| compound | space group | theory | remark | energy of mixing ΔE_mix (reference states: NiAl₇ and PtAl₇, both in space group C2/m) [meV/atom] |
|---|---|---|---|---|
| orthorhombic NiPtAl₁₄ | Cmmm | GGA-PBE | doubtful: it includes the strain energy of another functional's geometry | 1.807 |